Q: What does PBE0-D3(BJ) on r2SCAN+rVV10 geometries give for the reaction As-Se + NH3 → As-NH2 + H-Se of one molecule with one As-Se bond in amorphous As2Se3 (at one 2.46 Å bond picked for a low transition state, with the attacked As bonded to 3 Se, and the leaving Se to 2 As at an angle of 91° to the bond) (remark: a learned potential made the glass)?
A: The theoretical gamma-point energy gap of the simulation cell before exposure to the molecule is 2.72 eV, the theoretical Γ-point band gap of the supercell in the pre-reaction complex is 2.71 eV, the theoretical supercell bandgap at the Γ point in the transition state is 2.59 eV and the theoretical E_g (supercell, Γ, product state) is 2.68 eV.

Q: What does PBEsol on r2SCAN geometries give for an extra Pt atom in amorphous Ni60Nb40 (relaxed from the largest voids, mean over sites) (remark: not checked against measurements; a learned potential made the glass)?
A: The E_sol vs. bulk Pt is -0.48 eV and the saddle-point energy of the lowest-barrier hop relative to bulk Pt is 1.05 eV.

Q: What does r2SCAN give for H_O (one H on an O site) in amorphous Al-Sn-Zn oxide with Al:Sn:Zn = 1:2:4 (mean across sites) (remark: a learned potential made the glass; not checked against measurements)?
A: The reaction energy per H atom for vacancy filling by H2 gas (negative if favourable), vacancy charge 0 empty and +1 filled, E_F at the conduction band minimum is -0.52 eV and the reaction energy per H atom for vacancy filling by H2 gas (negative if favourable), vacancy charge +2 empty and +1 filled, E_F at the conduction band minimum is -0.43 eV.

Task: estimate the r2SCAN result for Cl diffusion along the coincidence interface of Rh(111) with TiN(001) (16:11 supercell match, relative rotation 4.3°, with the strain (2.4% and -0.8%) applied to TiN) (remark: this method missed its lab check; an idealized interface).
Answer: Q = E_f + E_m along [-101] (E_f = 0 if no defect must form) 2.02 eV, Q = E_f + E_m along [1-21] (E_f = 0 if no defect must form) 2.02 eV, activation energy difference relative to bulk diffusion, along the easiest direction -0.71 eV and Q_gb,min − Q_bulk + E_seg -2.40 eV

Task: estimate the DD-r2SCAN result for the W–F complex (W(In)–F(i)) in IGZO (space group P2/m) (cation-ordered structure, In site coordinated by 6 O, average distance 2.19 Å, total magnetic moment 0 μB for q = +2 and 1 μB for q = +1, metastable configuration for q = +1) (remark: such barriers missed their lab check, and real ones can be far lower).
Answer: Marcus barrier height for electron trapping at the defect with charge +2 0.00 eV, height of the crossing point above the initial-state minimum in the configuration coordinate diagram, hole capture at q = +1 0.81 eV and hole capture barrier from Marcus theory (initial charge state +1) 0.59 eV

Q: What does r2SCAN give for O bound to the Ta vacancy in tantalum hemicarbide (space group P-3m1) (O with 5 Ta and 1 C neighbors, host C shifted to off-lattice positions) (remark: not checked against measurements)?
A: The interstitial O–vacancy binding energy without zero-point correction (positive = attractive) is 1.43 eV and the interstitial O–vacancy binding energy including zero-point energy (positive = attractive) is 1.47 eV.

Q: What does ωB97M-V/SMD//B3LYP-D4 give for Si–N bond cleavage in SiF3-N(SiH3)2 (silicon nitride cluster model) via acid hydrolysis with aqueous H3O⁺ (1 extra explicit H2O, 1 M etchant, associative mechanism) (remark: this method missed its lab check; the change with temperature is unreliable; with so few waters the barrier may be far off; ωB97M-V's Si-N barriers are far below those from measured etch rates)?
A: The Gibbs free energy of activation ΔG‡ at 80 °C for the greatest climb from the reactants or any previously reached minimum is 96.1 kJ/mol, the decadic logarithm of the Eyring–Polanyi rate per bond in s⁻¹ at 80 °C with etchant at 1 mol dm⁻³ is -1.4, the Gibbs free energy of activation ΔG‡ at 160 °C for the greatest climb from the reactants or any previously reached minimum is 110.0 kJ/mol and the decadic logarithm of the Eyring–Polanyi rate per bond in s⁻¹ at 160 °C with etchant at 1 mol dm⁻³ is -0.3.

Q: What does ωB97X-D3(BJ) give for the transition state of the gas-phase protolysis Ir(CH2CHCHCH2)Cp + HCOOH → Ir(CH2CHCHCH2)(HCOO) + CpH (S = 0 pathway)?
A: The imag. freq. (abs. value) is 1525 cm⁻¹ and the Hirshfeld fragment charge (first reactant) is 0.08 e.